DFT results

Crystal & Space group & Functional & Remark & Result \\
\hline
ScLa2 & I4/mmm & DFT (LDA) & doubtful & mean Fermi velocity 2.410 10⁵ m/s \\
ordered W$_{0.5}$Mo$_{0.5}$Ru & Cmmm & hybrid DFT (HSE06) & - & theoretical band gap 0.00 eV \\
Mo$_2$TaVC$_4$ & R$\bar{3}$m & hybrid DFT (HSE06) & - & theoretical band gap 0.00 eV \\
Ta2Ag & I4/mmm & DFT (PBEsol) & - & resistivity times mean free path, ρλ (in the basal plane) 7.866 10⁻¹⁶ Ω m²; resistivity times mean free path, ρλ (along c) 14.78 10⁻¹⁶ Ω m² \\
AgK$_2$Rb$_2$F$_5$ & C2/m & DSH & - & theoretical band gap 8.60 eV \\
In2GaAl2As5 & Imm2 & PET-MAD-S 1.6+D3(BJ) (machine-learned potential) & - & shear modulus (Hill average) 33.47 GPa; Young's modulus (Hill average) 85.59 GPa; Poisson's ratio (Hill average) 0.279; Vickers hardness (empirical estimate) 5.054 GPa; longitudinal speed of sound in a polycrystal 4.712 km/s; transverse speed of sound in a polycrystal 2.610 km/s \\
V$_5$Pt & Cmmm & PET-OMat-S (machine-learned potential) & - & shear modulus (Hill average) 68.88 GPa; Young's modulus (Hill average) 185.3 GPa; Poisson's ratio (Hill average) 0.345; longitudinal speed of sound in a polycrystal 5.662 km/s; transverse speed of sound in a polycrystal 2.752 km/s; elastic Debye temperature 384.9 K \\
BaGa$_2$Se$_2$Te$_2$ & Cccm & DFT (PBEsol) & - & volume 31.4 Å³/atom \\